First-principles data

- Mg₃In₂Ga (Cmmm, orthorhombic): DFT-HSE06 (remark: doubtful: it includes the strain energy of another functional's geometry) E_f -0.11 eV per atom
- Mn4BrClI10 (Imm2): vdW-DF-cx density of electronic states g(E) within roughly 0.4 eV on either side of the Fermi level 0.670 states/eV per atom, spin polarization near EF 77.15 %, highest spin moment of any atom 3.961 Bohr magnetons
- Mo₂RuNi (I4/mmm, tetragonal), (100)-oriented surface, 7.6 Å film: DFT-HSE06 calculated energy band gap 0.00 eV
- HfSn7B4N4 (Cm): MS0 (remark: doubtful: it includes the strain energy of another functional's geometry) E_f 0.24 eV per atom
- MoRu₇ (P-6m2, hexagonal): DFT-HSE06 (remark: doubtful: it includes the strain energy of another functional's geometry) E_f 0.04 eV per atom
- CsNaZnS₂ (C2/c, monoclinic), (100)-oriented surface, 10.0 Å film: DFT-HSE06 E_vac − E_VBM 5.25 eV
- Ti₂MoAu (Fm-3m, cubic), (110)-oriented surface, 8.9 Å film: DFT-HSE06 work function φ 4.58 eV
- AgBiSTe (P4/nmm, tetragonal): DFT-PBEsol mean atomic volume 24.4 Å^3/atom
- TiTa4W5 (P4/mmm), (110) surface, 4.5 Å film: PET-OMAD-S (machine-learned potential) surface energy σ 2.90 J m⁻²
- BaCaZn (P4/nmm, tetragonal), (110)-oriented surface, 10.9 Å film: DFT (LDA) (remark: doubtful: it includes the strain energy of another functional's geometry) surface energy σ 0.74 J m⁻²
- BaSrSn3O8 (Cm): MACE-MPA-0 (machine-learned potential) transverse acoustic velocity vT in polycrystalline form 2.574 km/s, ΘD (elastic) 340.3 K
- CoPtF₆ (R-3, rhombohedral), (10-10)-oriented surface, 4.3 Å film: DFT-r2SCAN average nearest-neighbor distance ⟨dNN⟩ 1.868 angstrom, distance between the top and bottom atomic planes of the slab 4.424 angstrom, shortest interatomic contact 1.722 angstrom
- LiCuAg₂ZrSe₄ (P-42m, tetragonal): DFT-PBEsol mean atomic volume 23.6 Å^3/atom
- iron thiochromite (C2/m, monoclinic), (010)-oriented surface, 6.2 Å film: DFT-r2SCAN (remark: doubtful: the reference from which the result counts may be unsound) surface energy σ 0.02 J m⁻²
- Pb₄STe₂Se (C2/m, monoclinic): GFN1-xTB (tight binding) ΔH_mix relative to Pb₄SSe₃ (R-3m) and Pb₄STe₃ (R-3m) -6.129 meV per atom
- YAu₂ (I4/mmm, tetragonal), In dopant on an Au site (In_Au), 1 in 18: DFT-r2SCAN lattice parameter a 3.729 angstrom, c-axis length 9.097 angstrom, average bond length at the dopant site (10 nearest neighbors) 3.065 angstrom, per-atom volume change ΔV/V0 1.101 %